We ran PBEsol on MoTiSnS6 (Cm) and found that its density of electronic states g(E) within roughly 0.2 eV on either side of the Fermi level is 0.472 states/eV per atom.